Simulation summary

[ωB97X-D3(BJ)] the gas-phase protolysis GaH(C2H5)2 + H2 → GaH2(C2H5) + C2H6: ΔS_r(T = 298 K, P = 1 bar) = 28.6 J/(mol K), ΣZPE(products) − ΣZPE(reactants) = 17.0 kJ/mol
[DFT-r2SCAN] O_i near the a-Al2O3/a-In3GaZn2O8 interface, on the a-Al2O3 side, 1.3 Å from interface 1, bonds: 2 O at charge +2, 3 Al at charge -2 (remark: one site in one model; includes a wider rearrangement of the stack; the defect moves or rebonds away from this site; not converged with the cell's size; its depth differs with its charge; the same calculation in HSE06 missed its lab check): effective correlation energy U_eff at charge state 0 = 0.56 eV, effective correlation energy U_eff at charge state -1 = -0.34 eV
[PBEsol + defect scattering theory] PtAl2 [Fm-3m], interstitial O next to a vacancy of Al (remark: not checked against measurements; a host atom left its site as it relaxed; spin-orbit coupling would change it; only metastable, as the same atoms are lower as a pair; another form has nearly the same energy): residual resistivity increase per at.% of defects, dilute limit = 13.6 μΩ cm per at.%
[binary-encounter-Bethe (BEB) theory on G0W0 levels//ωB97X-D3(BJ)] gaseous AlCl(AsH3), name: (arsine)chloroaluminium (remark: not checked against measurements): Maxwell-averaged electron ionisation rate coefficient ⟨σv⟩ at T_e = 2 eV = 7.2e-16 m³/s, Maxwell-averaged electron ionisation rate coefficient ⟨σv⟩ at T_e = 3 eV = 4.8e-15 m³/s, Maxwell-averaged electron ionisation rate coefficient ⟨σv⟩ at T_e = 5 eV = 2.6e-14 m³/s, Maxwell-averaged electron ionisation rate coefficient ⟨σv⟩ at T_e = 10 eV = 1.1e-13 m³/s
[LAK on r2SCAN geometries] a-In–Ga–Zn–O with cation ratio In:Ga:Zn = 1:2:1, O atom (bonded to 1 Ga and 2 Zn; to 1 In, 1 Ga and 2 Zn without the defect; 3.08 Å from the defect) at an O vacancy (charge 0; the missing O was bonded to 1 In, 1 Ga and 1 Zn; nearest metals Ga at 1.7 Å, In at 1.8 Å, Zn at 1.9 Å, Ga at 3.7 Å and In at 4.0 Å) (remark: such values missed their lab check; a learned potential made the glass): electric quadrupole coupling constant C_Q of the O-17 nucleus = 4.61 MHz
[DFT-HSE06] H_O in a-InSiO (In:Si = 14:1), mean value over the sites (remark: a learned potential made the glass; not checked against measurements; leaves out levels buried in the valence band, so may be too shallow; some of its traps are shallow in r2SCAN, and may ionise in a larger cell): filled Kohn-Sham defect level relative to the conduction band minimum, charge -1 = -0.50 eV
[a mean-field microkinetic model on r2SCAN+rVV10//rev-vdW-DF2 (worse than guessing on published processes)] thermal HfSi ALD cycle HfBr4/purge/Si2H6/purge on Si-terminated HfSi(210) (axes b < c < a), doses: 10 Pa for 2 s then 100 Pa for 10 s, with 5 s purges (remark: this model missed its lab check; some by-products' volatility is assumed; no growth of HfSi; that may be false, as this functional puts deposition too far uphill): net number of Hf atoms deposited per unit area per cycle at 400 °C = 0.00 atoms/nm², net number of Si atoms deposited per unit area per cycle at 400 °C = 0.00 atoms/nm²
[HISS + one-dimensional multiphonon theory with HSE06 coupling] ZrSiO4 [I4_1/amd], vacant zirconium site, μ_tot(q = 0) = 0 μB, μ_tot(q = -1) = 1 μB, q = -1 in a metastable atomic configuration (remark: a lower electronic state was found; one charge is never the lowest (negative U); the carrier changes its orbital on the way; one vibration describes it poorly; from an extrapolated curve; near or past the s-wave limit, so it only shows fast capture; such values missed their lab check badly, and real capture can be far faster): electron trapping cross-section at 300 K, direct multiphonon mechanism, trap charge 0 before capture = 9.7e-15 cm²
[r2SCAN molecular dynamics] HfO2(-111) (monoclinic), bare then modified, O ⟶ 2 F at 3.1 nm⁻², recoil ejection of Hf from the surface, kick along the outward normal to the Hf atom, which has 4 Hf-O and 3 Hf-F bonds to the surface and lies 1.78 Å below the highest atom, 1.31 nm² cell at 0 K, one trajectory after a recoil of 23.71 eV, the departing fragment being the kicked atoms with any ligands that hung on them, less any that have broken away: kinetic energy of the departing fragment along the surface normal at t = 120.14 fs = 0.89 eV, kinetic energy of the departing fragment along the surface normal at t = 169.47 fs = 1.09 eV, kinetic energy of the departing fragment along the surface normal at t = 212.8 fs = 1.80 eV, kinetic energy of the departing fragment along the surface normal at t = 254.72 fs = 0.71 eV
[harmonic transition-state theory on r2SCAN+rVV10//rev-vdW-DF2] SiH3CH3* → SiH2CH3* + H* on Si-terminated C54-TiSi2(111) with 17.6 Ti/nm² preadsorbed, 1.36 nm² surface supercell (remark: the same calculation in rev-vdW-DF2 missed its lab check on clean surfaces' barriers; may include the slab's own magnetism; the program warned about an electronic state; an adsorbed state may be short-lived): log10 of the reverse rate constant in s⁻¹ at 300 °C, per site at unit coverages = 6.0
[DFT-r2SCAN] diamond cubic Si [Fd-3m], B on Si's site next to Pt on Si's site, net spin 1 μB at charge 0 and 0 μB at charge -1: configuration-coordinate difference ΔQ between the q = 0 and q = -1 equilibrium geometries = 1.17 amu^½ Å, maximum displacement of any atom between the q = 0 and q = -1 geometries = 0.06 angstrom
[RPBE//r2SCAN+rVV10] α-cristobalite SiO2(101) with 2.4 –OSiMe3 and 2.4 OH per square nanometre, reaction O-H* + WF6 → O-WF5* + HF (first ligand exchange), 1.63 nm² surface cell (remark: r2SCAN+rVV10 missed its lab check on barriers): E_act (adsorbed reactants → TS) = 1.59 eV, energy of the activated complex with the isolated reactants taken as zero = 2.31 eV, backward activation energy from the adsorbed product complex = 1.28 eV, overall barrier height including desorption, max(E_j − E_i) over all states i and later states j = 2.31 eV